Simulation summary

At the HSE level, a (100)-oriented Cu5Sn surface [Cmmm, orthorhombic] (film thickness 3.8 Å) (remark: doubtful: it includes the strain energy of another functional's geometry) shows a surface energy per unit area of 1.12 J/m2.
According to GGA-PBEsol, a (101)-oriented TaAs2 surface [I4/mmm, tetragonal] (film thickness 9.5 Å) has a work function φ of 4.77 eV.